Computed values

Calculations on hexagonal HfWN<sub>2</sub> (space group P-6m2, No. 187) with DFT (PBE) yield a density of states within about 0.2 eV of the Fermi level of 0.157 states/eV per atom and a mean Fermi velocity of 2.627 10⁵ m/s.

With PBE+D4, we obtain for the (110) surface plane of cubic CaLaCd<sub>2</sub> (space group Fm-3m, No. 225) (film 8.1 angstroms in thickness) a density of states within about 0.2 eV of the Fermi level of 0.967 states/eV per atom.

Calculations on the (110) surface plane of tetragonal Hf<sub>2</sub>CN (space group P4/mmm, No. 123) (film 4.5 angstroms in thickness) with rev-vdW-DF2 yield a density of states within about 0.2 eV of the Fermi level of 0.303 states/eV per atom.

Calculations on the (11-20) surface plane of trigonal TaNbN (space group P3m1, No. 156) (film 4.6 angstroms in thickness) with DFT (PBEsol) yield a density of states within about 0.2 eV of the Fermi level of 0.754 states/eV per atom.

With r2SCAN meta-GGA, we obtain for a film with its surfaces parallel to the (001) planes of palladium monosilicide (ca. 12 Å thick, outermost silicon exchanged for aluminum) a density of states within about 0.2 eV of the Fermi level of 0.254 states/eV per atom.

With RPBE+SOC, we obtain for a (10-11) film of Zr (about 10 Å thick) a density of states within about 0.2 eV of the Fermi level of 1.513 states/eV per atom.

Calculations on the (010) surface of CoNi2Al3 (space group Cmmm) (12.3 Å film) with DFT (PBE) yield a density of states within about 0.2 eV of the Fermi level of 0.574 states/eV per atom and a largest spin moment on one atom of 0.000 μB.

Calculations on the (110) surface plane of monoclinic Fe<sub>3</sub>Ni<sub>2</sub> (space group C2/m, No. 12) (film 3.8 angstroms in thickness) with DFT (PBEsol) yield a density of states within about 0.2 eV of the Fermi level of 1.073 states/eV per atom and a largest spin moment on one atom of 2.797 μB.